CuH2K [#12], +3% uniaxial strain along [001] by PET-MAD-S 1.6+D3(BJ) (machine-learned potential) => E_strained − E_unstrained 1.847 meV atom⁻¹, uniaxial stress σ (positive in tension) 1.258 GPa
Al2CaO6Zr [#146] by DFT (LDA) => direction-averaged hole mass mh (harmonic mean) 1.775 m₀